When cubic intermetallic MnBe$_2$ (space group Fd$\bar{3}$m, no. 227) is calculated with r²SCAN, the magnetic moment is 0.0 Bohr magnetons per atom. We ran r²SCAN on monoclinic Ba$_4$FMn$_2$O$_{11}$SbTa (space group Cm, no. 8) and found that its ΔE$_f$ is -2.8 eV per atom. When Sc2IrO5 (space group C2/c) is calculated with r²SCAN, the ΔE$_f$ is -2.6 eV per atom. We ran r²SCAN on Sc2NiPt (space group Fm-3m) and found that its magnetic moment is 0.0 Bohr magnetons per atom. We ran r²SCAN on PbSi6 (space group P-3m1) and found that its mass per unit volume is 4.07 g/cm^3, its energy above the lowest-energy combination of other phases is 24 meV atom⁻¹, its atomisation energy per atom is 4.38 eV per atom and its N(E$_F$) is 0.08 per eV per atom. When orthorhombic TaMnSi$_2$ (tantalum manganese silicide) (space group Immm, no. 71) is calculated with r²SCAN, the mass per unit volume is 9.13 g/cm^3, the energy above the lowest-energy combination of other phases is 20 meV atom⁻¹, the atomisation energy per atom is 5.58 eV per atom and the N(E$_F$) is 0.36 per eV per atom. We ran HSE06 fit to orders on rhombohedral LiMnF$_3$ (lithium manganese fluoride) (space group R3c, no. 161) (transition: Néel) and found that its T_N^MF (HSE06, energy mapping) is 64 K, its Curie–Weiss temperature Θ$_{CW}$ from a spin-model fit to HSE06 energies of magnetic orders is -68 K, its magnon band width W$_{mag}$ (HSE06 fit to spin configurations) is 7 meV and its spin-wave velocity v$_{sw}$ from exchange constants fitted to magnetic orders in HSE06 is 2.3 km/s. We ran r2SCAN+rVV10 on orthorhombic Al$_2$Ga$_2$In$_2$Mn$_3$Te$_{12}$ (space group Pmm2, no. 25) and found that its ΔE$_f$ is -0.5 eV per atom. We ran r²SCAN on Mn2Co5Sn (space group P4/mmm) and found that its mass per unit volume is 8.69 g/cm^3, its energy above the lowest-energy combination of other phases is 14 meV atom⁻¹, its atomisation energy per atom is 4.28 eV per atom and its N(E$_F$) is 0.21 per eV per atom. When monoclinic B$_3$O$_6$Sb (space group C2, no. 5) (no spin) is calculated with r2SCAN+rVV10, the computed band gap is 4.3 eV. We ran derived from the RPA on the spins' coupling (on r2SCAN+U's orbitals) on orthorhombic CoF$_3$ (cobalt trifluoride) (space group Cmmm, no. 65) and found that its ΔE$_{RPA}$ = E(FM) − E(lowest antiparallel order) is 170 meV per magnetic atom. When orthorhombic In$_3$O$_5$ (indium oxide) (space group Cmcm, no. 63) is calculated with r²SCAN, the magnetic moment is 0.0 Bohr magnetons per atom.